First-principles data

HSE06 predicts that a Cl dopant on a C site (Cl_C) in 3C-SiC (1 in every 27 substituted) (remark: doubtful) has a net spin magnetisation per cell of 0.250 μ_B and a max. atomic spin moment ms of 0.005 μ_B.

SevenNet-0 (machine-learned potential) gives a neutral interstitial O atom (O_i) in La3Zn2Sn2 (space group Immm) (35-site supercell, all Δμ = 0 relative to the elemental phases) a formation energy of -5.07 eV.

r2SCAN gives the (110) Ba5AuAg4 surface (space group P4/mmm) (d_slab = 5.6 Å) an average nearest-neighbor distance of 3.240 angstrom, a geometric slab thickness excluding atomic radii of 3.196 angstrom and a smallest interatomic separation of 3.203 angstrom.

HSE06 gives a Si dopant on an Al site (Si_Al) (7-fold site) in LaAl3Ge2 (space group P6_3/mmc) (1 in every 18 substituted) a substitution energy E_sub of 0.55 eV.

r2SCAN+D3(BJ)-ATM gives a 2D form of CuB2C8N8 (space group C2/m) (2 ML) an IP of 9.20 eV.

N12 gives a (110)-oriented film of Au5CuBi4 (around 12 Å in thickness) an electronic density of states near the Fermi level (within about 0.2 eV) of 0.502 states/eV per atom.

r2SCAN predicts that a neutral vacancy on the Ga sublattice (V_Ga) (next to 8 Al and 4 Ga) in Ga5Al7 (space group C2/m) (36-atom host supercell) has a mean outward displacement of first-shell atoms from the defect site of -0.051 angstrom and a greatest distance moved by any host atom of 0.173 angstrom.

r2SCAN gives neutral Mn on the Ni site (Mn_Ni) in Mn2NiGe (space group P4/mmm) (32-site supercell, all Δμ = 0 relative to the elemental phases) a formation energy of 0.81 eV.

r2SCAN gives the (110) Cs2BiF6 surface (space group Fm-3m) (d_slab = 9.9 Å) an electronic density of states near the Fermi level (within about 0.2 eV) of 0.455 states/eV per atom.

OFR2 predicts that a Sn dopant on a Pd site (Sn_Pd) in Pd2In3 (space group P-3m1) (8.33% Sn doping) has an electronic density of states near the Fermi level (within about 0.4 eV) of 0.261 states/eV per atom.

PET-OMat-S (machine-learned potential) predicts that a Pd dopant on an Al site (Pd_Al) in chalcopyrite AgAlS2 (1 in every 8 substituted) has a substitution energy E_sub of 3.78 eV.

PBEsol gives neutral Rh on the Ni site (Rh_Ni) in YRh4NiGa2 (space group P4/mmm) (32-atom host supercell) an electronic density of states near the Fermi level (within about 0.4 eV) of 0.773 states/eV per atom, a spin polarization near EF of -18.47 %, a net spin magnetisation per cell of 4.479 μ_B and a max. atomic spin moment ms of 0.652 μ_B.

r2SCAN predicts that the (0001) surface of ScIr2Ga4 (space group R-3m) (13.8 Å film) has a surface energy per unit area of 1.45 J m-2.

PBEsol gives an Al dopant on a Ga site (Al_Ga) in Y2IrGa3 (space group P6_3/mmc) (1 in every 18 substituted) an electronic density of states near the Fermi level (within about 0.4 eV) of 0.555 states/eV per atom.

SevenNet-l3i5 (machine-learned potential) gives HfTi5N5 (space group C2/m) a K0 of 236 GPa.

rev-vdW-DF2 predicts that CaTlSCl (space group R3m) has a volume of 27.7 Å3/atom.